Formula; Symmetry; Case; Functional; Remark; Result
CdSnSbP; Cc; electrons; HSE06 + SOC; -; "Seebeck coefficient at 600 K and a carrier concentration of 1e+18 cm⁻³ -227 uV/K; Seebeck coefficient at 600 K and a carrier concentration of 1e+19 cm⁻³ -89 uV/K"
Ta2Ru3Sn2; R3m; electrons; HSE06 + SOC; -; "Seebeck coefficient at 600 K and a carrier concentration of 1e+18 cm⁻³ -547 uV/K; Seebeck coefficient at 600 K and a carrier concentration of 1e+19 cm⁻³ -351 uV/K; Seebeck coefficient at 600 K and a carrier concentration of 1e+20 cm⁻³ -168 uV/K; Seebeck coefficient at 600 K and a carrier concentration of 1e+21 cm⁻³ -58 uV/K"
Sr2Ca2Bi2Se; I4/mmm; holes; HSE06 + SOC; -; "Seebeck coefficient at 600 K and a carrier concentration of 1e+18 cm⁻³ 443 uV/K; Seebeck coefficient at 600 K and a carrier concentration of 1e+19 cm⁻³ 266 uV/K; Seebeck coefficient at 600 K and a carrier concentration of 1e+20 cm⁻³ 126 uV/K"
MgMoTeO6; P21212; CB electrons; HSE06 + SOC; -; "Seebeck coefficient at 600 K and a carrier concentration of 1e+18 cm⁻³ -735 uV/K; Seebeck coefficient at 600 K and a carrier concentration of 1e+19 cm⁻³ -536 uV/K; Seebeck coefficient at 600 K and a carrier concentration of 1e+20 cm⁻³ -339 uV/K; Seebeck coefficient at 600 K and a carrier concentration of 1e+21 cm⁻³ -155 uV/K"
Mg2Al2Te2S3; P-3m1; CB electrons; HSE06 + SOC; -; "Seebeck coefficient at 600 K and a carrier concentration of 1e+18 cm⁻³ -602 uV/K; Seebeck coefficient at 600 K and a carrier concentration of 1e+19 cm⁻³ -405 uV/K; Seebeck coefficient at 600 K and a carrier concentration of 1e+20 cm⁻³ -216 uV/K; Seebeck coefficient at 600 K and a carrier concentration of 1e+21 cm⁻³ -72 uV/K"
LaMgCuP2; P3m1; electrons; HSE06 + SOC; -; "Seebeck coefficient at 600 K and a carrier concentration of 1e+18 cm⁻³ -648 uV/K; Seebeck coefficient at 600 K and a carrier concentration of 1e+19 cm⁻³ -450 uV/K; Seebeck coefficient at 600 K and a carrier concentration of 1e+20 cm⁻³ -259 uV/K; Seebeck coefficient at 600 K and a carrier concentration of 1e+21 cm⁻³ -110 uV/K"
α-AlAsO4; -; CB electrons; r2SCAN + SOC; -; "Seebeck coefficient at 600 K and a carrier concentration of 1e+18 cm⁻³ -495 uV/K; Seebeck coefficient at 600 K and a carrier concentration of 1e+19 cm⁻³ -299 uV/K; Seebeck coefficient at 600 K and a carrier concentration of 1e+20 cm⁻³ -126 uV/K"
RbSrCl3; Pnma; hole transport; HSE06 + SOC; The holes are so heavy that they may hop rather than move in bands, which the calculation assumes; "Seebeck coefficient at 600 K and a carrier concentration of 1e+18 cm⁻³ 836 uV/K; Seebeck coefficient at 600 K and a carrier concentration of 1e+19 cm⁻³ 638 uV/K; Seebeck coefficient at 600 K and a carrier concentration of 1e+20 cm⁻³ 440 uV/K; Seebeck coefficient at 600 K and a carrier concentration of 1e+21 cm⁻³ 250 uV/K"
PbTi2O5; Pmmn; electrons; HSE06 + SOC; -; "Seebeck coefficient at 600 K and a carrier concentration of 1e+18 cm⁻³ -689 uV/K; Seebeck coefficient at 600 K and a carrier concentration of 1e+19 cm⁻³ -490 uV/K; Seebeck coefficient at 600 K and a carrier concentration of 1e+20 cm⁻³ -292 uV/K; Seebeck coefficient at 600 K and a carrier concentration of 1e+21 cm⁻³ -100 uV/K"
Zr2RuPtSb2; I-42d; CB electrons; r2SCAN + SOC; The undoped crystal's own electrons and holes change the coefficient by 10 μV/K or more up to 10¹⁸ per cm³ at 900 K, and the second set's often at heavier doping and lower temperature too. Those values hang on the gap, and on giving electrons and holes the same relaxation time. HSE06 gives these bands a gap of 1.59 eV; "Seebeck coefficient at 600 K and a carrier concentration of 1e+18 cm⁻³ -683 uV/K; Seebeck coefficient at 600 K and a carrier concentration of 1e+19 cm⁻³ -486 uV/K; Seebeck coefficient at 600 K and a carrier concentration of 1e+20 cm⁻³ -293 uV/K; Seebeck coefficient at 600 K and a carrier concentration of 1e+21 cm⁻³ -133 uV/K"
Ba2SrF6; Immm; hole transport; HSE06 + SOC; The holes are so heavy that they may hop rather than move in bands, which the calculation assumes; "Seebeck coefficient at 600 K and a carrier concentration of 1e+18 cm⁻³ 873 uV/K; Seebeck coefficient at 600 K and a carrier concentration of 1e+19 cm⁻³ 675 uV/K; Seebeck coefficient at 600 K and a carrier concentration of 1e+20 cm⁻³ 477 uV/K; Seebeck coefficient at 600 K and a carrier concentration of 1e+21 cm⁻³ 278 uV/K"
TlSe-type TlInSe2; -; hole transport; HSE06 + SOC; -; "Seebeck coefficient at 600 K and a carrier concentration of 1e+18 cm⁻³ 500 uV/K; Seebeck coefficient at 600 K and a carrier concentration of 1e+19 cm⁻³ 304 uV/K; Seebeck coefficient at 600 K and a carrier concentration of 1e+20 cm⁻³ 127 uV/K"